a single Mo adatom on Si(100)-(2×1):H (1 H per Si dimer atom) (adsorbate–surface reactions permitted) was studied in rev-vdW-DF2 (remark: the same calculation in r2SCAN+rVV10 missed its lab check; an atom lies within the surface; it reacts with the surface, and a lower structure may well be missing), where its energy released on adsorbing a free atom from vacuum (positive if exothermic) equals 3.34 eV.
a single Fe adatom on uncoated TiN(100) (unreacted on the surface) was studied in RPBE (remark: the same calculation in r2SCAN+rVV10 missed its lab check), where its energy released on adsorbing a free atom from vacuum (positive if exothermic) equals 1.85 eV.
a single Al adatom on θ-TaN(0001), with a full layer of NH in the places of the next N (unreacted on the surface) was studied in RPBE (remark: the same calculation in r2SCAN+rVV10 missed its lab check; an idealized termination), where its energy released on adsorbing a free atom from vacuum (positive if exothermic) equals 2.96 eV.
Within rev-vdW-DF2, a single Au adatom on 1L-MoS2 (unreacted on the surface) (remark: the same calculation in r2SCAN+rVV10 missed its lab check) is found to have an energy released on adsorbing a free atom from vacuum (positive if exothermic) of 0.90 eV.